First-principles data

- orthorhombic SiP, N substituting for P (N_P), 4a site, fractional coordinates 0, 0.11, 0.35, growth limit where the defect forms most readily: r²SCAN+rVV10 with HSE06 band edges formation energy with Fermi level at valence band top (charge 0) 1.48 eV
- Egyptian blue (CuCaSi4O10), neutral Ca-site vacancy (V_Ca), Ca-rich regime: DFT (r2SCAN) unrelaxed formation energy 10.72 eV, change of net moment -2 μB
- antiperovskite Ca3BiN in Pm-3m, La on Ca's site: hybrid DFT (HSE06) transition level above valence band (+1/0) 1.05 eV, transition level below conduction band (+1/0) 0.00 eV
- Ag3SbF12 in P-1, (001) surface, top layer F, then 2 F: DFT (r2SCAN) work function 8.37 eV
- Y2Co7 in R-3m, (0001) surface, ending in half a plane of Co over Y: DFT (r2SCAN) outer atoms move out from slab middle (Co) -0.38 Å
- ZrPbO4 in I4_1/a, (112) surface, top layer 2 O, then O, from the bulk band edges: DFT (r2SCAN) electron affinity 5.31 eV
- VHfS4 in C2/m: r²SCAN+rVV10 exfoliation energy 20.6 meV/Å², exfoliation energy 71 meV/atom, exfoliation energy from a better stacking 21.2 meV/Å², layer states at Fermi level 0.23 per eV per atom, layer band overlap 0.38 eV
- CdZnGe2P4 in I-4, (001) surface, ending in half a plane of P over ZnGe, from the bulk band edges: DFT (r2SCAN) electron affinity 4.26 eV
- AlIrTiMg in F-43m, (110) surface, top layer AlIrTiMg, then AlIrTiMg: DFT (r2SCAN) work function 4.13 eV
- IrSc6Te2 in P-62m, (10-10) surface, top layer Sc, then Te: DFT (r2SCAN) outer atoms move out from slab middle (Sc) -0.25 Å
- CdK4Cl6 in R-3c, (01-12) surface, top layer Cl, then 2 K, from the bulk band edges: hybrid DFT (HSE06) electron affinity 2.27 eV
- Al7ScN8 in Cm, N-site vacancy (V_N), 2a site, fractional coordinates 0.76, 0, 0.65, growth limit where the defect forms most readily: r²SCAN with HSE06 band edges (remark: further charges may be stable) formation energy with Fermi level at valence band top (charge +3) -3.81 eV, formation energy with Fermi level at valence band top (charge +2) -2.97 eV, formation energy with Fermi level at valence band top (charge +1) -1.48 eV, formation energy with Fermi level at valence band top (charge 0) 2.16 eV, formation energy with Fermi level at valence band top (charge -1) 6.47 eV, formation energy with Fermi level at valence band top (charge -2) 11.66 eV
- AlN, C–Zn complex (C_N–Zn_Al): DFT (r2SCAN) (remark: C_N–Zn_Al(+3) has rearranged away from the named sites) transition level above valence band (+3/0) 0.40 eV
- InCuSiTe4 in I-4, (001) surface, top layer half a layer of Te, then CuIn, from the bulk band edges: r²SCAN+rVV10 electron affinity 3.49 eV
- Al4GeO8 in C2/m: DFT (r2SCAN) nearest neighbours (Al–O) 1.74 Å, nearest neighbours (Ge–O) 1.84 Å
- InSc2 in P6_3/mmc, (10-10) surface, top layer ScIn, then 2 Sc: DFT (r2SCAN) outer atoms move out from slab middle (Sc) 0.01 Å, outer atoms move out from slab middle (In) -0.06 Å